Calculated properties

Q: What does r2SCAN+rVV10 give for a neutral Zn-on-Mg antisite (site 2 of 2) in Mg2HgZn3Te6 (P3m1) (36-atom cell, from the pure elements)?
A: The defect formation enthalpy ΔHf is 0.96 eV.

Task: estimate the PET-OMat-S (machine-learned potential) result for the V_Mg⁰ defect (site 2 of 3) in Au₄Mg₅Ge (P4/mmm, tetragonal) (40-atom host supercell, chemical potentials taken from the elemental phases).
Answer: defect formation enthalpy ΔHf 1.69 eV

Q: What does SevenNet-l3i5+D3(BJ) (machine-learned potential) give for the V_O⁰ defect (site 1 of 3) in keatite (silicon dioxide) (P4₃2₁2, tetragonal) (36-atom simulation cell, Si-rich chemical potentials) (remark: doubtful: it relaxed to a cell whose proportions differ from the given one's by over 8%)?
A: The defect formation enthalpy ΔHf is 1.15 eV.

Task: estimate the DFT (PBEsol) result for a neutral Fe vacancy in TiFeSi (Pnma) (24-atom cell, from the pure elements).
Answer: defect formation enthalpy ΔHf 2.16 eV

Q: What does hybrid DFT (HSE06) give for the Se_S⁰ defect in SnSSe (C2, monoclinic) (36-atom host supercell, chemical potentials taken from the elemental phases) (remark: doubtful: it includes the strain energy of another functional's geometry)?
A: The defect formation enthalpy ΔHf is 0.06 eV.

Task: estimate the SevenNet-l3i5 (machine-learned potential) result for a neutral Ir-on-Ni antisite (next to 2 Ir, 6 Ni and 4 Rh) in IrRh2Ni5 (I4/mmm) (32-atom cell, from the pure elements).
Answer: defect formation enthalpy ΔHf -0.06 eV

Task: estimate the hybrid DFT (HSE06) result for the V_Mo⁰ defect in NiPdPtMo (P4mm, tetragonal) (32-atom host supercell, chemical potentials taken from the elemental phases) (remark: doubtful: it includes the strain energy of another functional's geometry).
Answer: defect formation enthalpy ΔHf 2.57 eV

Task: estimate the AM05 result for a neutral Pb interstitial in Pb3SSe2 (P-1) (24-atom cell, from the pure elements) (remark: doubtful: it includes the strain energy of another functional's geometry).
Answer: defect formation enthalpy ΔHf 2.22 eV

Q: What does DFT (r2SCAN) give for the V_Sn⁰ defect (next to 4 Ge) in ordered Sn₀.₂₅Si₀.₂₅Ge₀.₅ (Amm2, orthorhombic) (32-atom host supercell, chemical potentials taken from the elemental phases) (remark: doubtful: the cell, or its vacuum, may be too small for this result)?
A: The defect formation enthalpy ΔHf is 2.50 eV.

Q: What does optB86b-vdW give for the As_Al⁰ defect (site 2 of 5) in Al₅NAs₄ (Cm, monoclinic) (50-atom host supercell, chemical potentials taken from the elemental phases) (remark: doubtful: it includes the strain energy of another functional's geometry)?
A: The defect formation enthalpy ΔHf is 2.38 eV.

Q: What does hybrid DFT (HSE06) give for the Nᵢ⁰ defect in Al₃AgNi₂ (P4/mmm, tetragonal) (24-atom host supercell, chemical potentials taken from the elemental phases) (remark: doubtful: it includes the strain energy of another functional's geometry)?
A: The defect formation enthalpy ΔHf is 1.51 eV.

Task: estimate the DFT (PBEsol) result for the Hᵢ⁰ defect in TiCs₂P₂ (Ibam, orthorhombic) (30-atom host supercell, chemical potentials taken from the elemental phases).
Answer: defect formation enthalpy ΔHf 0.35 eV

Q: What does DFT (PBEsol) give for the Zn_Mg⁰ defect in Bi₄ZnMgSr₂ (C2, monoclinic) (32-atom host supercell, chemical potentials taken from the elemental phases)?
A: The defect formation enthalpy ΔHf is 0.76 eV.

Task: estimate the MACE-MPA-0 (machine-learned potential) result for the Arᵢ⁰ defect in skutterudite rhodium triphosphide (32-atom simulation cell, Rh-rich chemical potentials).
Answer: defect formation enthalpy ΔHf 1.04 eV

Task: estimate the DFT (PBEsol) result for the Cu_Ag⁰ defect in Zn₂CuAg (I4̄m2, tetragonal) (36-atom host supercell, chemical potentials taken from the elemental phases).
Answer: defect formation enthalpy ΔHf -0.08 eV

Q: What does MACE-MPA-0 (machine-learned potential) give for a neutral O interstitial in Pb2CdSeTe2 (P3m1) (24-atom cell, from the pure elements)?
A: The defect formation enthalpy ΔHf is -0.90 eV.